1. monoclinic YScW$_{2}$N$_{6}$ (C2/c, monoclinic), valence-band holes: HSE06 + spin-orbit coupling highest power factor over relaxation time (300 K) 7.9 ×10¹⁰ W/(m K² s), highest power factor over relaxation time (600 K) 19 ×10¹⁰ W/(m K² s), highest power factor over relaxation time (900 K) 29 ×10¹⁰ W/(m K² s)